Calculations on HfNiBi [F-43m] (+1.5% biaxial strain parallel to (110)) with HSE yield a lowest zone-center optical phonon frequency (negative if imaginary) of 127.9 cm-1.

With HSE, we obtain for In5P4Sb [Cm] a heat of formation of -0.29 eV/atom.

Calculations on AlBN2 [Pmn2_1] (pressure: 16 GPa) with HSE yield a calculated direct gap E_g,dir of 6.199 eV.

With DFT-LDA, we obtain for Co2GaGe [Fm-3m] (remark: without LO-TO splitting) a highest-frequency Γ mode without LO–TO splitting of 224 cm-1.

Calculations on Ba3MoO6 [C2/m] (+1.5% (001) biaxial strain, out-of-plane dimension fixed) with r²SCAN yield a mean nearest-neighbour (NN) spacing of 2.159 Å, a shortest O nearest-neighbour distance of 1.935 Å and a maximum first-shell bond length around oxygen of 1.941 Å.

Calculations on SrTiF6 [Fm-3m] with GGA-PBEsol (remark: without LO-TO splitting) yield a highest-frequency Γ mode without LO–TO splitting of 633 cm-1.

Calculations on 15R-SiC [R3m] (+1.6% (11-20) biaxial strain, out-of-plane dimension fixed) with optB88-vdW yield a calculated band gap of 1.99 eV. In the lab, unstrained SiC (15R, R3m) shows a band gap of 3.05 eV (indirect, exciton gap).

With PET-MAD-S 1.6 (machine-learned potential), we obtain for ScGaAlN3 [P3m1] (+1.5% biaxial strain in the (0001) plane) an atomic volume of 9.9 Å^3/atom.

With GGA-PBEsol, we obtain for ordered In0.5Sc0.5N [I-42d] a lowest zone-center optical phonon frequency (negative if imaginary) of 132.2 cm-1, an average high-frequency dielectric constant of 6.773, a directionally averaged long-wavelength refractive index of 2.603 and a birefringence n_∥ − n_⊥ relative to the optic axis of 0.011.

Calculations on ScNiC2 [P4/nmm] with OFR2 yield an atomic volume of 10.1 Å^3/atom.

Calculations on TlVOBr3Cl [P1] with rVV10 (remark: without LO-TO splitting) yield a highest-frequency Γ mode without LO–TO splitting of 874 cm-1.

Calculations on NaTaN2 [I-42d] with r²SCAN yield a hole effective mass (harmonic mean over directions) of 1.448 m_0.

Calculations on SrZn2Cl5F [Cm] with SevenNet-0+D3(BJ) (machine-learned potential) (remark: doubtful: the cell and its end members may not have kept one structure) yield a mixing enthalpy with respect to C2/m SrZn2F6 and C2/m SrZn2Cl6 of 34.30 meV/atom.

With GGA-PBEsol, we obtain for In2GaP2As [I-4m2] (remark: without LO-TO splitting) a highest-frequency Γ mode without LO–TO splitting of 327 cm-1.

With r²SCAN, we obtain for TiCoGe [P6_3/mmc] (remark: doubtful: a missing or small moment may come from starting with too little spin, or none) an atomic volume of 13.2 Å^3/atom.

With TM, we obtain for SrNi2Cd [R-3m] (remark: doubtful) a Fermi velocity averaged over the Fermi surface of 4.674 10⁵ m/s.